DFT (PBEsol) run on Hf1 Se4 Ti1 (C2/m), sheet, number of layers: 2 finished: E_vac − EF = 5.39 eV
optB88-vdW run on (110) body-centered cubic gold surface, 6.9 Å thin film finished: E_surf = 1.29 J/m2; vs measured: Au (fcc, Fm-3m): mean surface energy = 1.4 J/m²
DFT (PBEsol) run on Na₃CoF₆ (sodium hexafluorocobaltate) (Fm3̄m) finished: net spin moment = 0.40 μ_B/atom
HSE06@PBE run on (101̄0) Cd3 Mg1 O6 Zn2 surface (P31m), 5.1 Å thin film finished: theoretical direct gap Eg,dir = 2.786 eV